Simulation summary

formula  case  functional  remark  C 1s BE shift vs. C bonded to 3 H and N in ZrCp(NMe2)3(g) [eV]
α-cristobalite SiO2(101) with 4.9 Q³ silanols/nm²  C atom (in C7H12NZr; bonded to 3 H and N; one of 2 alike) of the adsorbed product of the step O-Zr(C5H5)(NMe2)2* → O-ZrH(C5H5)(NMe2)* + MeN=CH2 (earlier: ZrCp(NMe2)3 binds at O-H and loses NMe2 as HNMe2), surface coverage 0.61 nm⁻²  HSE06 ΔSCF on r2SCAN+rVV10 geometries  not checked against measurements; the product may have lower forms  0.05